[GGA-PBEsol] C migration in bulk fcc Ag (remark: the same calculation in r2SCAN missed its lab check): energy of the substitutional C above the most stable state of C there = 0.91 eV, energy of the interstitial C above the most stable state of C there = 0.00 eV